Computed values

Ca$_2$Pd$_2$AsP (No. 8) by SOGGA (remark: doubtful: it includes the strain energy of another functional's geometry) -> energy of mixing from CaPdAs and CaPdP in the P-6m2 structure 1.774 meV/atom